DFT results

Ca4Cu3AuGa2 intermetallic in No. 8 (+1% biaxial strain in the (001) plane) was studied in rev-vdW-DF2, where its density of states within about 0.2 eV of the Fermi level equals 0.528 states/eV per atom.
Within DSH, InGa2P3 in Cmc21 (+2.4% biaxial strain in the (100) plane) is found to have a calculated band gap of 1.84 eV.
BaAg2Te2 (barium silver telluride) in No. 139 was studied in GGA-PBEsol, where its shear modulus (Hill average) equals 16.56 GPa, its Young's modulus (Hill average) equals 44.48 GPa, its elastic constant C11 equals 80.42 GPa, its elastic constant C12 equals 24.31 GPa and its elastic constant C13 equals 34.36 GPa.
Within r²SCAN+SOC, HfGaAl intermetallic in No. 51 is found to have a formation energy of -0.37 eV per atom.